- BaTiMnSb2O (Pmmm): r2SCAN D(E) averaged from about 0.2 eV below to about 0.2 eV above EF 0.484 states/eV per atom, DOS spin polarization near EF -9.67 %, maximum spin magnetic moment on a single atom 3.776 Bohr magnetons
- Ba3Lu2Se6 (I4/mmm): PBEsol B0 44 GPa